| Crystal | Symmetry | Method | Remark | Result |
|---|---|---|---|---|
| monoclinic Au₄CaBa₅ | C2/m | r²SCAN | - | EFG Vzz (Ca) 0.28 ×10²¹ V/m²; η of the EFG at Ca 0.10; magnitude of the Ca quadrupole coupling constant 0.273 MHz; highest ν_NQR(Ca) 0.058 MHz |
| BaGdAgS3 | Cmcm | r²SCAN+rVV10 | - | first-neighbor distance r(Ag–S) 2.50 Å; first-neighbor distance r(Gd–S) 2.79 Å; first-neighbor distance r(Ba–S) 3.10 Å |
| SrMg2Zn2Si2 | R-3m | r²SCAN | - | average Bader volume of Sr 20.3 Å^3; average Bader volume of Mg 6.5 Å^3; average Bader volume of Zn 21.4 Å^3; average Bader volume of Si 31.8 Å^3 |
| monoclinic Sn₂Cd₂As₃P | C2 | r²SCAN+rVV10 | - | 46 component of the elastic stiffness tensor in Voigt notation 0.2 GPa |
| C11H12N4S2 | P-1 | r²SCAN+rVV10 | - | Bader partial charge averaged over C sites 0.18 e; Bader partial charge averaged over H sites 0.10 e; Bader partial charge averaged over N sites -0.82 e; Bader partial charge averaged over S sites 0.04 e |
| rhombohedral Np₃PtRb₂O₁₂ | R3̄m | r²SCAN+U | - | total magnetic moment per atom 0.06 μ_B/atom |
| tetragonal AuNi₄Y₂As₃ | P4̄m2 | r²SCAN | - | colour parameter L* 74; colour parameter a* -2; CIELAB b* 1; C* 2 |
| orthorhombic Y₃As₂Se | Immm | r²SCAN | - | orbital-resolved DOS at EF for Y 4d (eV⁻¹ per Y atom) 0.42; orbital-resolved DOS at EF for As 4s (eV⁻¹ per As atom) 0.002; orbital-resolved DOS at EF for As 4p (eV⁻¹ per As atom) 0.072; orbital-resolved DOS at EF for Se 4p (eV⁻¹ per Se atom) 0.055 |
| tetragonal Ga₃NbTi₄ | I4/mcm | r²SCAN | - | product of resistivity and electron mean free path along the least favourable axis 31.5 ×10⁻¹⁶ Ω m²; spin polarisation of the current 39 % |
| orthorhombic TiGeSe₃ | Pnma | r²SCAN+rVV10 | - | shear elastic modulus 16.7 GPa; modulus of elasticity 41.6 GPa; Poisson's coefficient ν 0.25; crystal density 5.00 g/cm3; bulk modulus under hydrostatic loading 24.3 GPa; Ranganathan–Ostoja-Starzewski anisotropy index 1.7 |
| tetragonal Cu₄Pd₅Fe | P4/mmm | r²SCAN | - | average volume per atom 13.4 Å³/atom |
| AgIn4Ga | I4/mcm | r²SCAN | - | imaginary part of the dielectric constant due to interband transitions at 0.5 eV 150; imaginary part of the dielectric constant due to interband transitions at 0.75 eV 103; imaginary part of the dielectric constant due to interband transitions at 1 eV 89; imaginary part of the dielectric constant due to interband transitions at 1.25 eV 71; imaginary part of the dielectric constant due to interband transitions at 1.5 eV 47; imaginary part of the dielectric constant due to interband transitions at 2 eV 22 |
| Sr6MgTe8O22 | P1 | r²SCAN | - | Bader partial charge averaged over Sr sites 1.67 e; Bader partial charge averaged over Mg sites 1.73 e; Bader partial charge averaged over Te sites 2.12 e; Bader partial charge averaged over O sites -1.30 e |
| AgAu5Zn | P4/mmm | r²SCAN | metallic, and in good metals electrons carry most of the heat | electronic thermal conductivity κe at room temperature estimated using the Wiedemann-Franz law 100 W m⁻¹ K⁻¹; B/G 7.28; compressional wave velocity 3.08 km/s; transverse elastic wave velocity vt 1.05 km/s; average elastic wave velocity vm 1.20 km/s; TD 136 K; amorphous limit of the lattice thermal conductivity 0.42 W m⁻¹ K⁻¹ |
| K2Sb4S7 | C2/c | r²SCAN+rVV10 | - | me* 0.72 m_0 |
| NaAgMoO4 | Pnma | r²SCAN | - | VB1–VB2 splitting 0.00 eV |